Formula	Space group	Method	Remark	Heat of formation [eV per atom]
InNaK$_2$Br$_4$	P2/m	DFT-LDA	doubtful: it includes the strain energy of another functional's geometry	-1.59
ordered Mg$_{1.5}$Cd$_{0.5}$Cu	P4/mmm	SOGGA11	-	-0.11
InZnCuBa	R3m	GGA-PBEsol	-	-0.18
Mg3ZnO4	P4/nmm	GGA-PBEsol	-	-2.47
MgPt2Al	I4/mmm	AM05+SOC	doubtful: it includes the strain energy of another functional's geometry	-0.87
Ta$_2$CAs	R3m	PET-MAD-S 1.6 (machine-learned potential)	-	-0.66
Ti$_2$As	P4/nmm	r2SCAN+rVV10	-	-0.96
NiRh$_2$Hf	P4/mmm	GGA-PBEsol	-	-0.66
CdAgCaSi$_2$	I-4m2	MACE-MPA-0 (machine-learned potential)	-	-0.24
GaCuY$_2$	Fm-3m	HSE	doubtful: it includes the strain energy of another functional's geometry	-0.51
TiBi$_2$O$_5$	Cmc2$_1$	HSE	-	-1.93
B2Al3P2As3	R3m	r²SCAN	-	-0.26
AuCsH$_2$	R-3m	r²SCAN	doubtful: it relaxed to a cell whose proportions differ from the given one's by over 8%	-0.30
Sn5CdS6	C2/m	r²SCAN	-	-0.46
Y2ZnAl	Fm-3m	PET-OMAD-S (machine-learned potential)	-	-0.40
InNaRb$_2$Br$_4$	P2/m	PET-OMat-S (machine-learned potential)	-	-1.53
Na2Ga2OSe3	C2	HSE	-	-1.19
LiFeHf2O6	R3	HSE	doubtful: two programs disagree under PBEsol	-2.84
Pt2RhAuZn2	I4/mmm	GGA-PBEsol	-	-0.29
In$_4$SiGe$_3$O$_{14}$	R-3m	r²SCAN	-	-1.98
lithium aluminum tetrafluoride	Cmmm	PET-MAD-S 1.6 (machine-learned potential)	-	-3.64
RhMnHf$_2$	P4/mmm	rSCAN	-	-0.58
La$_3$Ge	I4/mmm	BEEF-vdW	-	-0.34
ordered BaS$_{0.2}$Se$_{0.8}$	Immm	MACE-MPA-0 (machine-learned potential)	-	-2.06
In$_2$B$_3$N$_5$	I-4m2	r²SCAN	-	-0.24
In$_4$N$_3$Sb	Pm	PET-OMat-S (machine-learned potential)	-	0.24
AuAg$_3$S$_2$	R-3m	MS1	-	-0.03
BiMg$_4$Sr$_2$Sb$_3$	Amm2	PBEsol+D3(BJ)	-	-0.65
Sc2AsSe	P63/mmc	AM05	doubtful: it includes the strain energy of another functional's geometry	-1.62
Ti3NbCo4Ni2Al2	Cm	DFT-LDA	doubtful: it includes the strain energy of another functional's geometry	-0.45
Al8As5Sb3	R3m	GGA-PBEsol	-	-0.28
NaGaSe2S	Cm	GGA-PBEsol	doubtful: it relaxed to a cell whose proportions differ from the given one's by over 8%	-0.50